r2SCAN run on Co1 Sc3 (P212121, #19) finished: E_form = -0.13 eV per atom
r2SCAN+rVV10 run on Fe1 I1 Th1 (P-3m1, #164) finished: E_form = -0.64 eV per atom
r2SCAN run on La3 Ni2 Pt6 Rh1 (R-3m, #166) finished: E_form = -0.89 eV per atom
r2SCAN run on Hg2(CN2)Cl2 (P21/c) finished: E_form = -0.11 eV per atom
r2SCAN+rVV10 run on Rb3Sb2Br9 (P21/c) finished: E_form = -1.29 eV per atom
r2SCAN run on Pd1 Si2 Sr2 (C2/m, #12) finished: E_form = -0.64 eV per atom
r2SCAN run on SnSbO4 (Cmmm) finished: E_form = -1.57 eV per atom
r2SCAN+U run on Ac2 Co1 O6 Sc1 (C2/m, #12) finished: E_form = -3.24 eV per atom
r2SCAN+U run on Cu3 F8 Ga1 (P21, #4) finished: E_form = -2.08 eV per atom
r2SCAN run on K2NaZnH5 (I4/mcm) finished: E_form = -0.26 eV per atom
r2SCAN+rVV10 run on Ge1 K2 S2 Se1 (P-1, #2) finished: E_form = -1.08 eV per atom
r2SCAN+rVV10 run on Cs2 Dy1 Se4 Tm1 (P2/m, #10) finished: E_form = -2.04 eV per atom